DFT results

| Formula | Space group | Method | Volume [Å³/atom] |
|---|---|---|---|
| HfSn3O8 | Pmmm | MACE-MPA-0 (machine-learned potential) | 13 |
| CsCl-type RuSi | Pm-3m | DFT-LDA | 12 |